Computed values

r2SCAN + T-matrix and Boltzmann transport predicts that C-site Be in 4H-SiC (space group P6_3mc) (4H polytype, quasi-cubic (k) C site, charge +4, Be relaxed off the site, like an interstitial beside a vacancy, no free-carrier scattering, 1e20 defects/cm³, averaged over directions) (remark: this method missed its lab check on dopants that give free carriers) has a κ_lat at 300 K with the defects modeled as pure mass disorder of 426 W/(m K).